- a-InGaZnO4 (low density, 5.53 g/cc), In atom (bonded to 5 O; 3.87 Å from the defect) at an O vacancy (charge 0; the missing O was bonded to 2 In and 1 Ga; nearest metals In at 1.5 Å, In at 2.0 Å, Ga at 2.9 Å, Ga at 3.2 Å and In at 3.2 Å): r²SCAN (remark: not checked against measurements; a learned potential made the glass; with the core hole its sign may differ) initial-state chemical shift of the In 1s binding energy from its mean in the defect-free film 0.04 eV, initial-state chemical shift of the In 1s XPS binding energy from the same atom's defect-free value 0.05 eV